Simulation summary

With HSE12s, we obtain for Nb9Pd25Au2 (space group Immm) (middle pair) a density of states within about 0.4 eV of the Fermi energy of 0.405 states/eV per atom.
Calculations on rhombohedral Ni3C (space group R-3c, no. 167) with MS-B86bl yield a density of states within about 0.4 eV of the Fermi energy of 0.615 states/eV per atom.
Calculations on the v(Al)⁰ defect (next to 6 Al and 6 Cu) in rhombohedral PtCu3Al3 (space group R3m, no. 160) (28 atoms per supercell) with vdW-DF2 yield a density of states within about 0.4 eV of the Fermi energy of 0.372 states/eV per atom.
With PBEsol, we obtain for the Ge(As) defect in rhombohedral Sc2AsO (space group R-3m, no. 166) (site fraction 1/7) a density of states within about 0.4 eV of the Fermi energy of 0.432 states/eV per atom.
With r2SCAN+SOC, we obtain for the Te(i)⁰ defect in monoclinic Sc4GaTe2Se (space group P2/m, no. 10) (32 atoms per supercell) (remark: doubtful: a label or description may not fit the structure that was computed) a density of states within about 0.4 eV of the Fermi energy of 0.455 states/eV per atom.
Calculations on the Ga(Al) defect in triclinic Zr2AlSi2 (space group P-1, no. 2) (site fraction 1/6) with PBEsol yield a density of states within about 0.4 eV of the Fermi energy of 0.437 states/eV per atom.
With HSE06, we obtain for the Pb(Ba) defect in triclinic BaCaCuO3 (space group P-1, no. 2) (site fraction 1/6) a density of states within about 0.4 eV of the Fermi energy of 0.093 states/eV per atom.
Calculations on the v(B)⁰ defect in tetragonal Nb3Ru5B2 (space group P4/mbm, no. 127) (40 atoms per supercell) with HISS yield a density of states within about 0.4 eV of the Fermi energy of 0.200 states/eV per atom.
With r2SCAN, we obtain for CoRhNi6Cu6 (space group Pm) a density of states within about 0.4 eV of the Fermi energy of 0.817 states/eV per atom, a spin polarization near the Fermi level of -58.48 %, a maximum site-projected spin moment of 1.970 Bohr magnetons and an E_mix (ref. CoNi3Cu3 and RhNi3Cu3, both R3m) of -4.377 meV atom⁻¹.
With MS-B86bl, we obtain for the Si(P) defect in rhombohedral Li2SrAg2P2 (space group R-3m, no. 166) (site fraction 1/8) a density of states within about 0.4 eV of the Fermi energy of 0.127 states/eV per atom.
With r2SCAN, we obtain for the Cd(Ag) defect (site 2 of 2) in orthorhombic Ag2La4HgSn (space group Pmmm, no. 47) (25% Cd doping) a density of states within about 0.4 eV of the Fermi energy of 0.948 states/eV per atom.
With SG4, we obtain for a neutral Au-on-Ni antisite in NiAuCu2Zn4 (space group R-3m) (32-atom cell) a density of states within about 0.4 eV of the Fermi energy of 0.281 states/eV per atom.
With HSE06, we obtain for Ca3Pt3Ni2PdGe6 (space group F222) a density of states within about 0.4 eV of the Fermi energy of 0.408 states/eV per atom.
Calculations on the Ni(Cu) defect (site 2 of 3) in monoclinic Y6CoCu5 (space group C2/m, no. 12) (site fraction 1/10) with HSE06 yield a density of states within about 0.4 eV of the Fermi energy of 0.565 states/eV per atom.
With HSE06, we obtain for a neutral V vacancy (14-fold site) in V6Ge2P (space group P31m) (27-atom cell) a density of states within about 0.4 eV of the Fermi energy of 0.524 states/eV per atom.
Calculations on monoclinic Ta5Nb3C4 (space group Cm, no. 8) with r2SCAN yield a density of states within about 0.4 eV of the Fermi energy of 0.279 states/eV per atom.
With r2SCAN, we obtain for a neutral N vacancy (site 3 of 4) in TaMo4CN4 (space group P3m1) (40-atom cell) a density of states within about 0.4 eV of the Fermi energy of 0.359 states/eV per atom.
With r2SCAN+SOC, we obtain for the v(W)⁰ defect (next to 2 Mo and 6 W) in cubic W7Mo (space group Im-3m, no. 229) (32 atoms per supercell) a density of states within about 0.4 eV of the Fermi energy of 0.438 states/eV per atom.
Calculations on monoclinic Nb4AgAu11 (space group Cm, no. 8) (widely separated impurity pair) with MS-B86bl yield a density of states within about 0.4 eV of the Fermi energy of 0.542 states/eV per atom.
With HSE06, we obtain for a neutral Pt vacancy (next to 6 Cu and 6 Pt) in Pt3Cu2 (space group P4/m) (30-atom cell) a density of states within about 0.4 eV of the Fermi energy of 0.537 states/eV per atom.
With PBEsol, we obtain for orthorhombic Ir2Pd2Co3NiSi4 (space group Fmm2, no. 42) a density of states within about 0.4 eV of the Fermi energy of 0.934 states/eV per atom, a VRH shear modulus G of 77.90 GPa, a Young's modulus (Voigt–Reuss–Hill average) of 211.0 GPa, a highest Γ-point phonon frequency of the simulation cell of 444.9 cm^-1, an E_mix (ref. IrPdNi2Si2 and IrPdCo2Si2, both P4mm) of 2.705 meV atom⁻¹ and a Poisson's ratio νH in the Hill approximation of 0.354.
With r2SCAN, we obtain for a neutral Ru-on-Ti antisite in Ba2TiRuO6 (space group P4/mmm) (40-atom cell) a density of states within about 0.4 eV of the Fermi energy of 0.206 states/eV per atom, a spin polarization near the Fermi level of -58.99 %, a M_tot per cell of 10.13 Bohr magnetons and a maximum site-projected spin moment of 1.166 Bohr magnetons.
With HSE06+D3(BJ), we obtain for 1T-TiSe2 a density of states within about 0.4 eV of the Fermi energy of 0.179 states/eV per atom.
With PBEsol, we obtain for the v(Sr)⁰ defect (4-fold site) in orthorhombic Sr5Pd2Ag (space group Fmmm, no. 69) (32 atoms per supercell) (remark: doubtful: it relaxed to a cell whose proportions differ from the given one's by over 8%) a density of states within about 0.4 eV of the Fermi energy of 0.610 states/eV per atom.